Computed values

Compound; Case; Functional; Remark; Log10 of the rate constant in cm³ molecule⁻¹ s⁻¹ (100 °C, high-pressure limit); Log10 of the rate constant in cm³ molecule⁻¹ s⁻¹ (200 °C, high-pressure limit); Log10 of the rate constant in cm³ molecule⁻¹ s⁻¹ (300 °C, high-pressure limit); Log10 of the rate constant in cm³ molecule⁻¹ s⁻¹ (400 °C, high-pressure limit)
gas-phase proton-transfer reaction SiH2F2 + H2 → SiH3F + HF; -; transition-state theory with Eckart tunneling on PBE0-D3(BJ)//ωB97X-D3(BJ); the same calculation in ωB97M-V missed its lab check on rates; -43.8; -37.0; -32.6; -29.5
ligand-exchange pathway from Pt(CH3)2(CO)2 + AlH3 to PtH(CH3)(CO)2 + AlH2(CH3) in the gas phase; -; transition-state theory with Eckart tunneling on CCSD(T)//ωB97X-D3(BJ); "not checked against measurements; a lower saddle may exist; overstated, as the saddle lies below the reactants; its basis overbinds saddles with such heavy atoms, so the barrier is probably too low"; -10.5; -11.2; -11.6; -11.9
ligand-exchange pathway from Mo(CH2CHCH2)4 + AlH3 to MoH(CH2CHCH2)3 + AlH2(CH2CHCH2) in the gas phase; -; transition-state theory with Eckart tunneling on ωB97M-V//ωB97X-D3(BJ); "not checked against measurements; a lower saddle may exist; one step's saddle wasn't found in DFT; the pair may be trapped as a complex"; -16.7; -15.9; -15.3; -14.9
ligand-exchange pathway from NbF5 + In(CH3)3 to Nb(CH3)F4 + In(CH3)2F in the gas phase; -; transition-state theory with Eckart tunneling on r2SCAN-D4//ωB97X-D3(BJ); "not checked against measurements; in ωB97M-V at 300 °C it's limited by the products' separation, so only an upper bound; overstated, as the saddle lies below the reactants"; -14.9; -13.6; -12.8; -12.4
reaction Ti(CH3)Cl3(g) + SiH2Cl2(g) → Ti(SiHCl2)Cl3(g) + CH4(g); -; transition-state theory with Eckart tunneling on CCSD(T)//ωB97X-D3(BJ); "not checked against measurements; its basis overbinds saddles with such heavy atoms, so the barrier is probably too low"; -30.4; -27.3; -25.2; -23.7
abstraction reaction Zn(C2H5)2 + NH2 → Zn(C2H4)(C2H5) + NH3 in the gas phase; -; transition-state theory with Eckart tunneling on CCSD(T)//ωB97X-D3(BJ); "this method's rates of abstraction were about tenfold off measurements; overstated, as the saddle lies below the reactants; its basis overbinds saddles with such heavy atoms, so the barrier is probably too low"; -11.4; -11.8; -12.1; -12.2
gas-phase silylation ScCp2Cl + SiH4 → Sc(SiH3)CpCl + CpH; -; transition-state theory with Eckart tunneling on PBE0-D3(BJ)//ωB97X-D3(BJ); not checked against measurements; -36.0; -29.8; -25.9; -23.5
gas-phase protolysis MoO2(acac)2 + H2O2 → MoO2(acac)(OOH) + Hacac; Hacac: acetylacetone (enol), acac: acetylacetonate; transition-state theory with Eckart tunneling on PW6B95-D3(BJ)//ωB97X-D3(BJ); the same calculation in ωB97M-V missed its lab check on rates; -15.6; -15.4; -15.3; -15.1
ligand-exchange pathway from WH2Br3 + SiH4 to WH3Br2 + SiH3Br in the gas phase; -; transition-state theory with Eckart tunneling on PBE0-D3(BJ)//ωB97X-D3(BJ); "not checked against measurements; strong spin-orbit coupling is left out"; -21.7; -20.1; -19.0; -18.2
gas-phase silylation MoH2Cp2 + SiHCl3 → MoH(SiCl3)Cp2 + H2; -; transition-state theory with Eckart tunneling on PBE0-D3(BJ)//ωB97X-D3(BJ); "not checked against measurements; part of the path wasn't followed, so the barrier may be higher"; -34.2; -29.9; -27.1; -25.0
the gas-phase protolysis SiCl3NH2 + NH3 → SiCl2(NH2)2 + HCl; -; transition-state theory with Eckart tunneling on PW6B95-D3(BJ)//ωB97X-D3(BJ); the same calculation in ωB97M-V missed its lab check on rates; -19.6; -18.5; -17.7; -17.1
the gas-phase silylation MoCl4 + Si2Cl6 → Mo(SiCl3)Cl3 + SiCl4; -; transition-state theory with Eckart tunneling on ωB97M-V//ωB97X-D3(BJ); not checked against measurements; -41.1; -35.7; -32.1; -29.5
gas-phase silylation Sc(acac)3 + SiH4 → Sc(SiH3)(acac)2 + Hacac; Hacac: acetylacetone (enol), acac: acetylacetonate; transition-state theory with Eckart tunneling on ωB97M-V//ωB97X-D3(BJ); not checked against measurements; -43.5; -37.2; -33.1; -30.1
gas-phase reaction Si(OCH3)3(CH2CH2CH3) + Si(OH)(OSiH3)3 → Si(OH)(OCH3)2(CH2CH2CH3) + Si(OCH3)(OSiH3)3; "second reactant: a molecular model of a lone silanol; surface modeled: silica"; transition-state theory with Eckart tunneling on ωB97M-V//ωB97X-D3(BJ); "not checked against measurements; one step's saddle wasn't found in DFT"; -27.9; -26.0; -24.7; -23.8
gas-phase proton-transfer reaction SiClF(CH3)2 + HF → SiClF2CH3 + CH4; -; transition-state theory with Eckart tunneling on ωB97M-V//ωB97X-D3(BJ); this method missed its lab check on rates; -33.1; -29.0; -26.3; -24.4
gas-phase reaction Hf(MeCp)2(CH3)2 + Si(OH)(NH2)3 → Hf(OSi(NH2)3)(MeCp)2(CH3) + CH4; "second reactant: a molecular model of a silanol on nitride; surface modeled: silicon nitride"; transition-state theory with Eckart tunneling on PW6B95-D3(BJ)//ωB97X-D3(BJ); not checked against measurements; -18.0; -18.0; -18.0; -17.9
the gas-phase protolysis AlH2(C2H5) + H2 → AlH3 + C2H6; -; transition-state theory with Eckart tunneling on r2SCAN-D4//ωB97X-D3(BJ); the same calculation in ωB97M-V missed its lab check on rates; -23.2; -21.0; -19.5; -18.4
the gas-phase protolysis RuF5 + CH3OH → Ru(CH3O)F4 + HF; -; transition-state theory with Eckart tunneling on CCSD(T)//ωB97X-D3(BJ); "the same calculation in ωB97M-V missed its lab check on rates; in ωB97M-V at 300 °C it's limited by collisions, so only an upper bound; overstated, as the saddle lies below the reactants; its basis overbinds saddles with such heavy atoms, so the barrier is probably too low"; -9.4; -9.3; -9.3; -9.3
gas-phase proton-transfer reaction GeH4 + CH3C(O)OH → GeH3OC(CH3)(O) + H2; -; transition-state theory with Eckart tunneling on r2SCAN-D4//ωB97X-D3(BJ); the same calculation in ωB97M-V missed its lab check on rates; -31.0; -27.3; -24.7; -22.9
gas-phase proton-transfer reaction SiH2ClOCH3 + CH3OH → SiH2(OCH3)2 + HCl; -; transition-state theory with Eckart tunneling on PBE0-D3(BJ)//ωB97X-D3(BJ); "the same calculation in ωB97M-V missed its lab check on rates; part of the path wasn't followed, so the barrier may be higher"; -21.4; -20.0; -19.1; -18.4
gas-phase proton-transfer reaction Sn(CH3)(NH2)3 + NH3 → Sn(NH2)4 + CH4; -; transition-state theory with Eckart tunneling on CCSD(T)//ωB97X-D3(BJ); "the same calculation in ωB97M-V missed its lab check on rates; its basis overbinds saddles with such heavy atoms, so the barrier is probably too low"; -35.5; -31.1; -28.2; -26.0
ligand-exchange pathway from SiBr4 + GeH4 to SiHBr3 + GeH3Br in the gas phase; -; transition-state theory with Eckart tunneling on r2SCAN-D4//ωB97X-D3(BJ); not checked against measurements; -38.4; -33.1; -29.5; -27.0
gas-phase abstraction Rh(C2H4)2(acac) + F → Rh(CH3C(O)CHC(CH2)O)(C2H4)2 + HF; acac: acetylacetonate; transition-state theory with Eckart tunneling on PW6B95-D3(BJ)//ωB97X-D3(BJ); "not checked against measurements; in ωB97M-V at 300 °C it's limited by collisions, so only an upper bound; overstated, as the saddle lies below the reactants"; -9.3; -9.2; -9.2; -9.2
the gas-phase protolysis Ta(CH3O)3(NH2)2 + NH3 → Ta(CH3O)2(NH2)3 + CH3OH; -; transition-state theory with Eckart tunneling on PW6B95-D3(BJ)//ωB97X-D3(BJ); the same calculation in ωB97M-V missed its lab check on rates; -20.3; -18.8; -17.8; -17.1
the gas-phase ligand exchange MoH2(EtCp)2 + Al(CH3)3 → MoH(EtCp)2(CH3) + AlH(CH3)2; -; transition-state theory with Eckart tunneling on ωB97M-V//ωB97X-D3(BJ); not checked against measurements; -36.5; -32.1; -29.2; -27.2
abstraction reaction SiCl(CH3)3 + CF3 → SiCl(CH2)(CH3)2 + CHF3 in the gas phase; -; transition-state theory with Eckart tunneling on PW6B95-D3(BJ)//ωB97X-D3(BJ); -; -17.8; -17.1; -16.6; -16.2
gas-phase proton-transfer reaction Ti(NH2)2Br2 + NH3 → Ti(NH2)3Br + HBr; -; transition-state theory with Eckart tunneling on ωB97M-V//ωB97X-D3(BJ); this method missed its lab check on rates; -21.4; -19.7; -18.6; -17.8
the gas-phase oxidative addition Ir(Me-amd)(CO)2 + SiH2Cl2 → IrH(Me-amd)(SiHCl2)(CO)2; Me-amd: N,N'-dimethylacetamidinate; transition-state theory with Eckart tunneling on PBE0-D3(BJ)//ωB97X-D3(BJ); "the same calculation in ωB97M-V missed its lab check on rates; may be far slower at low pressure"; -18.3; -17.7; -17.3; -17.0